Computed values

With HSE06, we obtain for B on Si's site next to a vacancy of Si in 3C-SiC (space group F-43m) (in its lowest form at each charge) (remark: the spin is unsure; the pair may not be bound; not checked against measurements) a lowest principal value of the elastic dipole (positive if it expands the crystal) (charge -2, Fermi level at the valence band top) of -7.4 eV, a middle principal value of the elastic dipole (positive if it expands the crystal) (charge -2, Fermi level at the valence band top) of -5.6 eV and a highest principal value of the elastic dipole (positive if it expands the crystal) (charge -2, Fermi level at the valence band top) of -1.5 eV.

With r²SCAN, we obtain for a defect pair of aluminum replacing zinc and aluminum replacing zinc (AlZn–AlZn) in zinc-blende ZnS (ground-state configuration in each charge state) (remark: not checked against measurements) a lowest principal value of the elastic dipole (positive if it expands the crystal) (charge 0) of -1.4 eV, a middle principal value of the elastic dipole (positive if it expands the crystal) (charge 0) of 1.6 eV and a highest principal value of the elastic dipole (positive if it expands the crystal) (charge 0) of 1.9 eV.

With DD-r2SCAN, we obtain for a defect pair of a potassium interstitial and magnesium replacing silicon (K_i–Mg_Si) in α-quartz SiO2 (space group P3221) (ground-state configuration in each charge state) (remark: the supercell may bias an open shell's anisotropy; depends on the cell's size; not checked against measurements) a lowest principal value of the elastic dipole (positive if it expands the crystal) (charge 0) of 6.2 eV, a middle principal value of the elastic dipole (positive if it expands the crystal) (charge 0) of 8.5 eV and a highest principal value of the elastic dipole (positive if it expands the crystal) (charge 0) of 18.9 eV.

Calculations on silver replacing zinc (AgZn) in wurtzite ZnO (space group P63mc) (ground-state configuration in each charge state) with DD-r2SCAN (remark: not checked against measurements) yield a lowest principal value of the elastic dipole (positive if it expands the crystal) (charge -1, Fermi level at the valence band top) of 6.8 eV, a middle principal value of the elastic dipole (positive if it expands the crystal) (charge -1, Fermi level at the valence band top) of 6.8 eV and a highest principal value of the elastic dipole (positive if it expands the crystal) (charge -1, Fermi level at the valence band top) of 7.5 eV.